formula; symmetry; functional; remark; energy relative to the composition-weighted average of TiMoS4 and TiWS4 in their R3m forms [meV atom⁻¹]
monoclinic ordered TiMo0.5W0.5S4; Pm, monoclinic; optB88-vdW; doubtful: it includes the strain energy of another functional's geometry; -1.890